With r²SCAN, we obtain for Cu4Al3 (R3) a density of 6.214 g/cm^3, an average nearest-neighbour interatomic distance of 2.555 Å, an a-axis length of 6.962 Å, a cell length c of 6.400 Å and an average distance between Cu and its 12 nearest neighbours of 2.623 Å. Experimentally, Cu4Al3 (ζ) has a density of 5.6 g/cm³. With SOGGA, we obtain for tetragonal Ta5Si3 a mean density of states in a window of roughly ±0.4 eV centred on EF of 0.379 states/eV per atom. With LDA+U, we obtain for W_Sn in Ca2SnO4 (Pbam, No. 55) (site fraction 1/4) a net spin magnetic moment per cell of 0.051 μB and a maximum site-projected spin moment of 0.044 μB. With GAM, we obtain for Pb substituting for Mg in Mg2TiSn (P4/mmm) (1 in 16) a mean density of states in a window of roughly ±0.4 eV centred on EF of 0.731 states/eV per atom. With PBEsol, we obtain for the (010) facet of Hf2N (Pnnm, No. 58) (thickness t = 10.9 Å) a surface energy of 2.76 J m⁻². Calculations on Fe_W in tetragonal BaWO4 (site fraction 1/4) with PBEsol yield a net spin magnetic moment per cell of 2 μB and a maximum site-projected spin moment of 1.231 μB. Calculations on Zr4TeSSe6 (Pm, No. 6) with PET-OMAD-S+D3(BJ) (machine-learned potential) yield a K0 of 42 GPa. With r²SCAN, we obtain for a neutral Ni vacancy in CoNiCu2 (P3m1) (36-atom cell, from the pure elements) a formation enthalpy of 1.61 eV. Calculations on V_Pd^× in ScPdCu (Cmcm, No. 63) (pure-element reservoirs, 36-atom supercell) with HSE06 (remark: doubtful: it includes the strain energy of another functional's geometry) yield a formation enthalpy of 2.42 eV. Calculations on a (001) slab of CoPt (ca. 7 Å thick, outermost platinum exchanged for rhodium) with HSE06 yield a spin polarization P close to the Fermi level of -55.94 % and a maximum site-projected spin moment of 2.130 μB. Calculations on Zr_Hf^× (8-fold site) in Hf2TiZrO8 (I-4, No. 82) (supercell of 48 atoms) with PBEsol yield a calculated largest energy gap near the Fermi level of 3.437 eV and a calculated electronic gap between occupied and empty levels of 3.437 eV. With HSE06, we obtain for the (11-20) facet of Mg2Pd3Sn2 (R3m, No. 160) (thickness t = 9.0 Å) a calculated band gap Eg of 0.00 eV.